Simulation summary

sphalerite ZnSe, Gd_Zn
functional: DFT (r2SCAN)
Bader charge of the Gd atom in charge state +1: 1.83 e

ordered In₀.₂₅Al₀.₇₅P (space group P-43m, no. 215), Gd_In, ordered alloy
functional: DFT (r2SCAN)
Bader charge of the Gd atom in charge state 0: 1.73 e